First-principles data

1. Al6C3N2 (space group R-3m): r²SCAN+rVV10 (remark: doubtful: it includes the strain energy of another functional's geometry) formation energy -0.7 eV/atom